Computed values

formula	case	theory	remark	result
amorphous In-Ga-Zn oxide (In:Ga:Zn = 2:1:2)	In atom (neighbours O at 2.03, 2.07, 2.08 and 2.11 Å; nearest metal Ga at 3.32 Å; 2.54 Å from the defect) at interstitial H (charge +1; as a hydroxyl; nearest metals In at 2.5 Å, In at 2.5 Å, In at 2.7 Å, Zn at 3.0 Å and In at 3.3 Å)	HSE06 on r²SCAN geometries	such values missed their lab check, which had only other elements; a learned potential made the glass	¹¹⁵In NMR quadrupolar coupling parameter C_Q 234 MHz; quadrupole asymmetry parameter η 0.37
B–F hydrolysis of [BF$_3$-F]⁻ (aq, HF-assisted)	3 additional explicit water molecules, 1 M etchant, direct pathway without adduct formation	r²SCAN-D4/SMD//B3LYP-D4	this method missed its lab check	activation free energy at 25 °C (largest rise from the reactants or any earlier minimum) 134.0 kJ/mol; log₁₀(k$_{TST}$/s⁻¹) per bond (25 °C, [etchant] = 1 M) -10.7